{"formula": "Au₄Ag₅InSn₂", "sg": "P3m1, No. 156", "case": "neutral point defect Sn_{In}, relative to the pure elements, supercell of 48 atoms", "xc": "MS-PBEl", "remark": "doubtful: it includes the strain energy of another functional's geometry", "defect formation enthalpy ΔH_f [eV]": 0.1}
{"formula": "Ca2Pd3Ga", "sg": "R-3m", "case": "neutral Ga vacancy, 24-atom cell, from the pure elements", "xc": "PBEsol", "defect formation enthalpy ΔH_f [eV]": 2.4}
{"formula": "SrAuAs", "sg": "P6₃/mmc, No. 194", "case": "neutral point defect Cuᵢ, relative to the pure elements, supercell of 24 atoms", "xc": "HSE06", "remark": "doubtful: it includes the strain energy of another functional's geometry", "defect formation enthalpy ΔH_f [eV]": 2.1}
{"formula": "GaAl₃As₂P₂", "sg": "Pm, No. 6", "case": "neutral point defect P_{Al} (site 3 of 3), relative to the pure elements, supercell of 32 atoms", "xc": "WC", "remark": "doubtful: it includes the strain energy of another functional's geometry", "defect formation enthalpy ΔH_f [eV]": 2.9}